r²SCAN gives Y2AlGaN4 in #12 an atomic volume of 12 Å^3/atom.